Task: estimate the r2SCAN with half a core hole result for an O atom (neighbours Zn at 1.84 Å (which has 3 O), Ga at 1.86 Å (4 O), Zn at 2.00 Å (4 O)) in low-density amorphous InGaZnO4 (4.75 g/cm³) (quenched sample no. 8, free of defects, convolved with a 1 eV broadening function, energies calibrated on the observed peak of ZnO) (remark: such values missed their lab check; a learned potential made the glass).
Answer: O K-edge onset energy (σ = 0.25 Mb) 532.08 eV, O K-edge XAS centroid (528–548 eV) 538.85 eV, O K-edge XANES peak energy (peak 1 of 3) 534.7 eV, O K-edge XAS peak position (peak 2 of 3) 538.9 eV and E_peak (O K-edge absorption, peak 3 of 3) 546.8 eV

Task: estimate the r2SCAN on r2SCAN+rVV10 geometries result for a C atom (in a molecule with no bond to the surface; bonded to 3 H and O) of intact adsorbed MeOH on non-crystalline Si3N4 functionalized with NH2 at 4.3 groups/nm² and NH at 4.3 groups/nm² (surface coverage 0.86 nm⁻²) (remark: one small patch, and a learned potential made the glass; the surface is metastable, as it has a lower form).
Answer: ground-state q_Bader(C) 0.53 e, Bader charge on C in the core-hole state, including the charge of the hole -0.56 e and gain in QTAIM electron population of the adsorbate due to the core hole (exaggerates the charge transfer) 0.09

Task: estimate the LAK on r2SCAN geometries result for an In atom (bonded to 4 O at 2.04 to 2.11 Å) in In-Ga-O in the amorphous phase (In:Ga at. ratio 1:1) (pristine, quenched model 7) (remark: such values missed their lab check, which had only other elements; a learned potential made the glass).
Answer: ¹¹⁵In quadrupole coupling C_Q (eQV_zz/h) -319 MHz

Q: What does r2SCAN+rVV10 give for a free-standing (110) film of 12 cation layers cut from anatase (I41/amd) TiO2 (with 3 H2O taken up on each face per 25 Å² cell) (remark: not checked against measurements)?
A: The surface stress f_xx (x along the 5.34 Å cell edge, tensile > 0) is 0.22 N/m, the τ_⊥ (surface stress normal to the 5.34 Å cell edge, tension positive) is 0.53 N/m and the magnitude of the shear component of the surface stress along the 5.34 Å axis is 0.82 N/m.

Task: estimate the RPBE at r2SCAN's lattice result for a nearest-neighbor Si_{Ga}–O_{As} pair in zincblende GaAs (charge +2, Cs symmetry, local vibrational mode: the 3rd highest of 4).
Answer: harmonic frequency calculated in the 64-atom host supercell with one k-point 385 cm^-1

Q: What does HSE06+rVV10 on r2SCAN+rVV10 geometries give for Cd adatom on free-standing O-doped 1H-WSe2 monolayer (one upper-face Se replaced by O) (relaxed adsorption geometry, approach from above, periodic sheet of 81 atoms)?
A: The highest occupied level relative to vacuum on the atom side is -5.47 eV and the LUMO energy referenced to vacuum at the atom-bearing face is -3.61 eV.

Q: What does DFT-PBEsol give for diffusion of Re along the Σ3 (111) symmetric tilt grain boundary with a [1-10] tilt axis in bcc Mo (remark: the same calculation in r2SCAN missed its lab check)?
A: The activation enthalpy of diffusion in the [1-10] direction, including any defect formation enthalpy is 2.28 eV, the activation enthalpy of diffusion in the [11-2] direction, including any defect formation enthalpy is 2.55 eV, the activation energy in the easiest direction minus the bulk value is -2.03 eV and the activation enthalpy of s·δ·D_gb relative to volume diffusion, lowest-energy direction is -2.49 eV.

Q: What does r2SCAN+rVV10 give for the reaction O-H* + TaCl5 → O-TaCl4* + HCl (first ligand exchange) on hydroxylated monoclinic ZrO2(001), with 7.5 bridging OH per nm² (calculated in a cell of 1.07 square nanometers)?
A: The length of the newly formed Ta–O bond in the product is 1.84 Å.

Task: estimate the rev-vdW-DF2 result for the band of the rock of CH3 bonded to Si (the 3rd highest in wavenumber of 3 such; one mode per cell) at the reacting site before the step O-SiMe3* + InMe3 → O-InMe2* + SiMe4 (earlier: SiMe3(NMe2) binds at O-H and loses NMe2 as HNMe2) on α-cristobalite SiO2(101) with 4.9 single silanols per nm² (1.6 nm² cell) (remark: not checked against measurements; less sure, as it couples to atoms that were held).
Answer: integrated IR absorption intensity per cell, polarised along the surface normal 0.0 km/mol

Task: estimate the DFT-r2SCAN result for an O atom (bonded to 3 In and 1 Ga; 3.28 Å from the defect) at an O vacancy holding two H (charge +2; as one H on metal and a hydroxyl; the missing O was bonded to 1 In, 2 Ga and 1 Zn; nearest metals Ga at 1.7 Å, Zn at 2.0 Å, In at 2.2 Å, Ga at 2.9 Å and In at 3.8 Å) in amorphous multicomponent oxide with In, Ga and Zn cations in a mole ratio of 2:1:1 (remark: not checked against measurements; a learned potential made the glass; without the cell's charged background, about 0.2 eV higher per unit of positive charge; with the core hole its sign may differ).
Answer: O 1s binding energy shift in the initial-state approximation, relative to the O mean in the pristine film 0.17 eV and O 1s binding energy shift in the initial-state approximation, relative to the same atom without the defect 0.02 eV

Q: What does DFT-r2SCAN give for Y on Al's site next to interstitial H in wurtzite AlN (P63mc) (charge +1, Cs symmetry, local vibrational mode: the 2nd highest of 4, a bend or wag of H across its bond to N)?
A: The ν_harm is 1014 cm^-1.

Task: estimate the DFT-PBEsol result for monoclinic (P21/c) HfO2 with La on 12.5% of the cation sites and compensating vacancies on 3.12% of the O sites, with the dopants filling adjacent cation planes in turn, normal to the polar phase's c axis (stress-free, Hf28La4O62 cell).
Answer: one third of the trace of the static dielectric tensor at fixed strain 20.7, minimum principal static dielectric constant (clamped, constant strain) 17.8, middle principal static relative permittivity at fixed strain 21.4 and largest principal static dielectric constant at fixed strain 22.9

Task: estimate the RPBE at r2SCAN's lattice result for Sc on Hf's site next to interstitial H in HfO2 (Pca21) (charge 0, C1 symmetry, local vibrational mode: the 2nd highest of 3, a bend or wag of H across its bond to O).
Answer: ν_harm 868 cm^-1

Q: What does PBE0-D3(BJ)/SMD//B3LYP-D4 give for the aqueous cleavage of the Si-O bond of Si(OH)3-OSn(OH)3 (a cluster model of a silicate of Sn) by water (helped by H3PO4) (3 further explicit waters, etchant at 1 mol/L, associative path) (remark: this method missed its lab check; the metal has fewer neighbors than in many solids, so may react far more easily than its film; the metal may hold too few waters; forms with a further bridge, which can be much lower, were left out)?
A: The Gibbs free energy barrier at 25 °C (largest rise from the reactants or any preceding minimum) is 78.5 kJ/mol and the log10(k_Eyring/s⁻¹) per bond at 25 °C with 1 mol/L etchant is -1.0.

Q: What does ωB97M-V/SMD//B3LYP-D4 with no outer waters give for aqueous [Co(H2PO4)2(H2O)4]⁺ (octahedral, singlet, ligand bound by 2 phosphoryl O, protonated at phosphoryl O ×4; ligand, in any protonation state: phosphate)?
A: The IAO net charge q(Co) is 1.50 e, the mean IAO group charge of a coordinated H2PO4 unit is -0.62 e, the average net charge per water ligand from IAO population analysis is 0.18 e and the highest IAO charge on any H atom is 0.453 e.

Q: What does DFT-r2SCAN give for a single added water, H₂O or 2OH, in amorphous Ga–Zn–O (Ga:Zn = 5:1 at.) (at a site beside a void where it rests at charge 0 as a whole molecule, with O bonded to Ga at 2.14 Å) (remark: a learned potential made the glass; not checked against measurements, and a related check on crystals missed; one site in one model)?
A: The energy difference ΔE (two hydroxyls minus intact molecule) is 0.11 eV.

Q: What does G0W0@ωB97X-D3(BJ)//ωB97X-D3(BJ) give for gaseous Ti(NHMe)4 (name: tetrakis(methylamido)titanium) (remark: not checked against measurements)?
A: The vertical ionization energy from occupied level 7 (counted from the HOMO, degenerate levels as one) is 14.4 eV, the vertical ionization energy from occupied level 8 (counted from the HOMO, degenerate levels as one) is 15.5 eV, the vertical ionization energy from occupied level 9 (counted from the HOMO, degenerate levels as one) is 15.7 eV, the vertical ionization energy from occupied level 10 (counted from the HOMO, degenerate levels as one) is 21.0 eV and the vertical ionization energy from occupied level 11 (counted from the HOMO, degenerate levels as one) is 26.1 eV.

Q: What does a collision-limit estimate on ωB97M-V//PBE0-D3(BJ) give for the gas-phase reaction TiCl3(OMe) → TiCl2(OMe) + Cl (remark: not checked against measurements)?
A: The log10 k_∞ (s⁻¹), upper bound, 200 °C is -23.1, the log10 k_∞ (s⁻¹), upper bound, 300 °C is -16.0 and the log10 k_∞ (s⁻¹), upper bound, 400 °C is -11.1.

Task: estimate the rev-vdW-DF2 result for the band of the twist of CH2 bonded to C and Si (mixed with the rock of CH3 bonded to C; one mode per cell) at the reacting site after the step O-H* + Si(nPr)Cl3 → O-Si(nPr)Cl2* + HCl on hydroxylated α-Al2O3(0001) slab bearing 15.3 bridging OH per square nanometer of surface (cell covering 1.4 square nanometres) (remark: not checked against measurements; the product may have lower forms).
Answer: integrated IR absorption intensity per cell, polarised along the surface normal 16 km/mol

Task: estimate the r2SCAN+rVV10 result for one triplet O2 molecule in Y2O3 in the amorphous state (lowest-energy interstitial site of one cell, centre 1.74 Å from the nearest pristine host atom, shortest nonbonded contact O···O 2.43 Å, static configuration) (remark: a learned potential made the glass; bonds of the glass change; the search can miss sites where the gas takes an electron or reacts; the gas is partly an ion, which semilocal DFT favours).
Answer: highest harmonic eigenfrequency of the guest with the glass immobilised 1320 cm^-1, harmonic vibrational frequency of the guest's 2nd highest mode with the glass atoms frozen 300 cm^-1, 3rd highest guest harmonic frequency in the frozen-host approximation 250 cm^-1, 4th highest harmonic frequency of the guest (host atoms fixed) 140 cm^-1, 5th highest harmonic frequency of the guest (host atoms fixed) 140 cm^-1 and 6th highest harmonic frequency of the guest (host atoms fixed) 100 cm^-1

Q: What does PBEsol on rescaled r2SCAN geometries give for an isolated 1.09 nm thick (110) slab of Ru2Al3 (I4/mmm, #139) (thickness of 5 atomic planes) (remark: this method missed its lab check on elements' work functions)?
A: The WF is 4.67 eV.

Task: estimate the harmonic transition-state theory on RPBE//rev-vdW-DF2 result for the reaction RuCp2* → Ru(cyclo[CCHCHCHCH])(Cp)* + H* on Ru(10-15) precovered with 11.8 H per nm² (1.69 nm² of surface per periodic cell) (remark: may be too fast, as any rise to the separated fragments isn't counted).
Answer: log10 of the reactive sticking coefficient at 300 °C, neglecting site blocking by the layer -13.6

Task: estimate the PBEsol on r2SCAN geometries result for an interstitial Sc atom in organosilicate glass (SiCOH) with CH3:Si = 1:1 (charge q = +2, E_F − E_VBM = E_g/2, mean of the per-cell minimum-energy sites) (remark: not checked against measurements; the glass is a bond-switching model).
Answer: insertion energy relative to bulk Sc 1.35 eV and dissolution energy with respect to a free Sc atom -3.18 eV

Q: What does DFT-PBEsol give for the band of the skeletal bend at Mo bonded to Cl and three O (mixed with the skeletal bend at In bonded to six O; one mode per cell) at the reacting site after the step MoO2Cl2 → MoO2Cl* + Cl* on pristine bixbyite In2O3(111) (cell covering 1.8 square nanometres) (remark: such values missed their lab check in r2SCAN+rVV10; other bonds also changed, which the equation doesn't show; the product may have lower forms)?
A: The ν̃_harm is 322 cm^-1.

Task: estimate the DFT-r2SCAN result for F diffusion along the coincidence interface of Rh(111) with Si-terminated 3C-SiC(111) (matched at 4:3 surface cells, rotated by 30°, SiC strained by 0.7% and 0.7%) (remark: this method missed its lab check; an idealized interface).
Answer: energy of the segregated solute minus that at its most stable site in bulk Rh -2.29 eV

Task: estimate the LAK on r2SCAN geometries result for an O atom (neighbours Ga at 1.85 Å (which has 4 O), Zn at 1.87 Å (3 O), Zn at 1.96 Å (4 O); 2.86 Å from the defect) at an O vacancy holding one H (charge +1; as H on metal; the missing O was bonded to 2 Ga and 1 Zn; nearest metals Ga at 2.1 Å, Zn at 2.4 Å, Ga at 2.5 Å, Ga at 2.6 Å and Zn at 3.2 Å) in Ga-Zn-O in the amorphous phase (Ga:Zn at. ratio 2:1) (remark: such values missed their lab check; a learned potential made the glass).
Answer: oxygen-17 quadrupolar coupling C_Q 5.73 MHz and η_Q 0.37

Q: What does TASK give for O interstitial near the interface of SiO2 on both c-plane faces of 4H-SiC (model no. 3) (2.8 Å deep in amorphous SiO2, counted from interface 1 (Si face (0001) of 4H-SiC), coordinated by 2 Si at charge 0, by 2 Si at charge -2) (remark: one site in one model; shallow levels aren't counted; the defect moves or rebonds away from this site)?
A: The stable charge state q at E_F = E_V (4H-SiC) is 0.00 e and the stable charge state at the CBM of 4H-SiC is -2 e.

Q: What does DFT-r2SCAN give for a Zn atom (bonded to 4 O; to 6 O without the defect; 2.67 Å from the defect) at an O vacancy holding two H (charge +2; as one H on metal and a hydroxyl; the missing O was bonded to 2 Ga and 1 Zn; nearest metals Ga at 1.6 Å, Zn at 2.7 Å, Ga at 2.8 Å, Ga at 2.8 Å and Ga at 3.1 Å) in amorphous In-Ga-Zn oxide (In:Ga:Zn = 1:2:1) (remark: not checked against measurements; a learned potential made the glass; without the cell's charged background, about 0.2 eV higher per unit of positive charge; with the core hole its sign may differ)?
A: The Zn 1s binding energy shift in the initial-state approximation, relative to the Zn mean in the pristine film is 0.15 eV and the Zn 1s binding energy shift in the initial-state approximation, relative to the same atom without the defect is 0.14 eV.

Task: estimate the RPBE//r2SCAN+rVV10 result for the etch step CH3Cl(g) → CH3 (on 2 Ni) + Cl (on 4 Ni) (CH3Cl breaking its C-Cl bond) on bare Ni(100) (0.96 nm² cell) (remark: not checked against measurements).
Answer: activation energy E_a, referenced to the adsorbed state 0.39 eV, transition state energy with respect to the separated reactants 0.57 eV, activation barrier in the reverse direction 1.76 eV and E_a,overall (largest rise from any state to a later one) 0.57 eV

Q: What does B2GP-PLYP-D3(BJ)//ωB97X-D3(BJ) give for gaseous NiH (name: nickel monohydride) (remark: not checked against measurements; spin-contaminated; this method's vertical and adiabatic electronic energies are in an impossible order, so at least one is poor)?
A: The electron affinity (vertical) is 0.49 eV.

Task: estimate the r2SCAN+rVV10 on r2SCAN geometries result for interstitial Bi in a-SiN:H with 20 at.% H (charge q = +1, E_F − E_VBM = E_g/2, mean of the per-cell minimum-energy sites) (remark: not checked against measurements; the glass is a bond-switching model; the guest binds to a flaw of the glass in some cells).
Answer: insertion energy relative to bulk Bi 2.33 eV and dissolution energy with respect to a free Bi atom -0.22 eV

Q: What does RPBE give for an isolated Sb adatom on Rh(110) (remark: the same calculation in r2SCAN+rVV10 missed its lab check on barriers)?
A: The surface migration energy by the hopping mechanism, easiest direction is 0.526 eV, the hopping diffusion barrier along the second easiest direction is 1.254 eV and the activation energy for adatom exchange with a surface atom is 0.982 eV.